We ran PET-OMat, Reuss's bound at 300 K (on a structure that the potential relaxed and DFT didn't) on cubic Hg2MgCe in Fm-3m, no. 225 and found that its Reuss bulk modulus at room temperature from a machine-learning interatomic potential is 40 GPa. Experiment gives Al (Fm-3m) a bulk modulus of 70 GPa (typical value). We ran PET-OMAD, Reuss's bound at 300 K (on a structure that the potential relaxed and DFT didn't) on cubic Al in Fm-3m, no. 225 and found that its Reuss bulk modulus at room temperature from a machine-learning interatomic potential is 73 GPa.